When Zn2OS (#122) is calculated with DFT-HSE06, the highest Γ-point phonon frequency of the simulation cell is 472.8 1/cm.

When BaSrCuAs2 (#36) (applied [001]–[010] shear of +1.5%) is calculated with DFT-PBEsol (remark: without LO-TO splitting), the highest Γ-point phonon frequency is 204 1/cm.

We ran HSE12+SOC on BaPbSe2 (#194) and found that its lowest ω_opt(Γ) (< 0 if imaginary) is 22.34 1/cm.

When K2PtF4 (P4/mmm) is calculated with DFT-r2SCAN (remark: doubtful), the hole effective mass (harmonic mean over directions) is 0.908 m0.

When LaTaNbIr2 (#119) is calculated with DFT-HSE06, the ΔHf is -0.70 eV per atom.

When L12 PtNi3 (Pm-3m) (+2% biaxial strain in the (110) plane) is calculated with HSEsol (remark: doubtful: the cells may be in different spin or electronic states, so their differences needn't come from the stated change), the mean atomic volume is 12.2 Å3/atom.

When ZnIn2 (#65) (keeping the MgIn2 lattice) is calculated with HISS, the density of states within about 0.2 eV of the Fermi energy is 0.374 states/eV per atom.

When In4PSb3 (R3m) is calculated with DFT-HSE06, the density of states within about 0.2 eV of the Fermi energy is 0.026 states/eV per atom.

When ordered Mg0.5Cd0.5SiP2 (#82) ((001) biaxial strain, ε = -2.4%) is calculated with DFT (LDA), the computed E_gap is 1.58 eV.

We ran PET-OMAD-S (machine-learned potential) on ZrNi5 (#65) (uniaxial [010] strain of +1.6%) (remark: without LO-TO splitting) and found that its highest Γ-point phonon frequency is 261 1/cm.

When MgB2GeN4 (#121) is calculated with DFT-r2SCAN (remark: without LO-TO splitting), the highest Γ-point phonon frequency is 938 1/cm.

We ran SevenNet-0 (machine-learned potential) on MgInBr2Cl (P4/mmm) (+2% uniaxial strain along [110]) and found that its energy difference ΔE with respect to the unstrained lattice is 0.982 meV per atom and its σ_uniaxial (tensile > 0) is 0.550 GPa.

We ran vdW-DF-cx on Sc2S2Se (R-3m) and found that its hole effective mass (harmonic mean over directions) is 0.491 m0.

We ran DFT-HSE06 on NaAgCdGeSe4 (#82) and found that its unit-cell edge length a is 6.426 Å, its c-axis length is 10.75 Å, its ρ_calc is 4.726 g/cm^3, its average distance from each atom to its closest neighbor is 2.507 Å, its shortest Cd–neighbor distance in the first coordination shell is 2.665 Å and its distance from Cd to its farthest first-shell neighbor is 2.665 Å.

When Sr3InO (#221) (keeping the Ba3InO lattice) is calculated with DFT-PBEsol, the density of states within about 0.2 eV of the Fermi energy is 0.864 states/eV per atom.

When RaCd2Bi2 (#164) is calculated with SCAN, the density of states within about 0.2 eV of the Fermi energy is 0.075 states/eV per atom.